Simulation summary

| crystal | symmetry | system | theory | remark | result |
|---|---|---|---|---|---|
| non-crystalline SiO₂ with 4.1 surface OH per nm² | - | reaction O-H* + O-Fe(iPr-amd)* → (O)2Fe* + HiPr-amd (later ligand exchange; following O-H* + Fe(iPr-amd)2 → O-Fe(iPr-amd)* + HiPr-amd; the grafted Fe is bonded to one O of the surface; iPr-amd = N,N'-diisopropylacetamidinato), cell cross-section 1.45 nm² parallel to the surface | r2SCAN+rVV10 | one patch of a glass that a learned potential made | E_ZPE(TS) − E_ZPE(initial state) -0.09 eV |
| monoclinic hafnium oxide | No. 14 | nearest-neighbor Si(Hf)–Cuᵢ pair, charge -1, atom: Si with 3 O at 1.68 to 1.73 Å and 1 Cu at 2.16 Å, part of the defect | HSE06 ΔSCF on r2SCAN geometries | such values missed their lab check; the frozen core may make Si's shifts 10 to 20% too large | Si 2p core-level binding energy shift relative to substitutional Si on the Hf site in charge state 0 -2.93 eV |